{"compound": "the gas-phase ligand exchange SiCl2(CH2CH3)2 + Zn(C2H5)2 → SiCl(CH2CH3)3 + Zn(C2H5)Cl", "method": "PW6B95-D3(BJ)//ωB97X-D3(BJ)", "remark": "not checked against measurements", "heat of reaction ΔH at 298 K [kJ/mol]": -68.0}
{"compound": "the gas-phase silylation Co(CH2CHCH2)(CO)3 + SiHCl3 → Co(SiCl3)(CO)3 + CH3CHCH2", "method": "r²SCAN-D4//ωB97X-D3(BJ)", "remark": "not checked against measurements; an atom bridges the metal and another atom in the product", "heat of reaction ΔH at 298 K [kJ/mol]": 25.5}